compound & space group & case & theory & remark & result & measured \\
\hline
FeB & Cmcm & +2.4% biaxial strain in the (001) plane, other dimensions held & mBEEF & - & net spin moment 1.0 μ_B/atom & unstrained FeB (FeB type, Pnma): saturation moment per atom = 0.56 μB (bulk magnetic measurements) \\
TaRhNi & P6$_{3}$/mmc & - & r²SCAN & without LO-TO splitting & ω$_{max}$(Γ) 273 1/cm & - \\
KBa$_{2}$BiO & P4/mmm & - & HSE & - & computed VBM–CBM gap 0.7 eV & - \\
Ti$_{3}$MoIr$_{2}$ & Cmmm & (001) in-plane biaxial strain of +1% & BLYP & - & volume 16 Å³ per atom & - \\
Cr$_{5}$Pb & Cmmm & - & DFT-LDA & doubtful & computed VBM–CBM gap 0.0 eV & - \\
In$_{2}$Al$_{2}$SbAs$_{3}$ & P$\bar{4}$m2 & +1.5% uniaxial deformation along [001] & DFT-LDA & - & lowest ω$_{opt}$(Γ) (< 0 if imaginary) 36.30 1/cm & - \\
BaSrTlTaO$_{6}$ & F$\bar{4}$3m & - & r²SCAN & doubtful: the cell and its end members may not have kept one structure & mixing enthalpy with respect to Fm$\bar{3}$m Sr$_{2}$TlTaO$_{6}$ and Fm$\bar{3}$m Ba$_{2}$TlTaO$_{6}$ 3.066 meV atom⁻¹ & - \\
AcBr2I & Cmcm & +1% uniaxial strain along [010] & GGA-PBEsol & - & strain energy E$_{s}$ 0.276 meV atom⁻¹; stress along the uniaxial loading direction (positive for tension) 0.256 GPa & - \\
Mn$_{2}$Fe$_{2}$PdPt & P2/m & - & r²SCAN & not the ground state; doubtful: two programs disagree under PBEsol & maximum site-projected spin moment 3.790 Bohr magnetons & - \\
Li2Al2Se3Te & C2 & - & DFT-LDA & - & volume 24 Å³ per atom & - \\
Cr$_{3}$Al & Pm$\bar{3}$n & - & SCAN & - & volume 12 Å³ per atom & - \\
EuSi$_{2}$ (europium disilicide) & P6/mmm & - & GGA-PBEsol & not the ground state & net spin moment 2.3 μ_B/atom & - \\
Sc$_{4}$AlGa$_{3}$ & Cm & - & PET-OMat-S (machine-learned potential) & doubtful: the cell and its end members may not have kept one structure & mixing enthalpy with respect to Cmcm ScGa and Cmcm ScAl 17.59 meV atom⁻¹ & - \\
BaAlSiN$_{3}$ & P2$_{1}$ & - & HSE & - & avg. NN distance at the Ba site (5 neighbors) 2.806 Å & - \\
Sr3SiO & Imma & - & HSE & - & CBM effective mass 0.14 m_0 & - \\
CdZnS2 & Cm & - & HSE & - & volume 23 Å³ per atom & - \\